First-principles data

We ran HSE12 on CaMg2S3 (No. 12) and found that its theoretical energy band gap is 4.52 eV. We ran BLYP on LaAu4Al3 (No. 123) and found that its theoretical energy band gap is 0.00 eV.